First-principles data

With r²SCAN+rVV10, we obtain for ScCsGeS3 (space group P2_1/m, No. 11) a vib. free energy (50 K) of 33 meV atom⁻¹, a vib. free energy (100 K) of 29 meV atom⁻¹, a vib. free energy (200 K) of 9 meV atom⁻¹, a vib. free energy (298 K) of -21 meV atom⁻¹, a vib. free energy (600 K) of -154 meV atom⁻¹ and a vib. free energy (1000 K) of -391 meV atom⁻¹.